Simulation summary

[PBE] TaW2 in Fmmm, (001) facet, 13.6 Å film: E_surf = 3.2 J/m^2
[revPBE] HfSiO4 (hafnium(IV) silicate) in I4_1/amd, Nb_{Hf}, 1 in 6 (remark: doubtful: it includes the strain energy of another functional's geometry): substitutional energy = 3.7 eV
[r2SCAN+SOC] WMoSi4 in Imma, (110) surface, 3.9 Å film (remark: doubtful: it includes the strain energy of another functional's geometry): E_surf = 2.5 J/m^2
[PBEsol] BiSbSTe2, sheet: electron affinity = 4.4 eV
[HSE06+D3(BJ)-ATM] baddeleyite-type TiO2 in P21/c, (001) surface, 7.5 Å film: electron affinity = 4.3 eV [experiment: TiO2 (rutile, P42/mnm): electron affinity = 4 eV (single crystal, vacuum-reduced n-type, derived using Au work function 4.9 eV, Au Schottky barrier height)]
[PBE] TiVMn2B2 in Fmm2: total magnetic moment per atom = 0.1 μ_B/atom
[PBE] TaSiC2 in P63mc, Sb substituting for Ta, 12.5% Sb: density of states within about 0.4 eV of the Fermi energy = 0.359 states/eV per atom
[PBEsol] Si5Ge7N16 in P1, C_{N} (site 10 of 16), 1 in 16 (remark: doubtful: it includes the strain energy of another functional's geometry): substitutional energy = 3.5 eV
[PBE0@PBE] beta-trigermanium tetranitride in P6_3/m, (0001) facet, 7.8 Å film: theoretical band gap = 2.6 eV
[PBE+rVV10L] TiSn3S4Te3Se in Cm (remark: doubtful: it includes the strain energy of another functional's geometry): heat of formation = -0.5 eV per atom
[PBE] Ti3Sn2Sb2 in C2/m, (100) facet, 13.1 Å film: E_surf = 1.3 J/m^2
[PBE+D3(BJ)] ZnZrI6 in R3, H_{i}^{0}, 32-atom cell: theoretical maximum gap around the Fermi energy = 1.371 eV, theoretical energy separation between the highest filled and lowest empty states = 0.000 eV